First-principles data

[r2SCAN meta-GGA] orthorhombic SrHfO3 [Imma]: a-axis hole effective mass = 1.8 m_e, hole effective mass along the c axis = 1.8 m_e, b-axis hole mass m_h,b = 6.8 m_e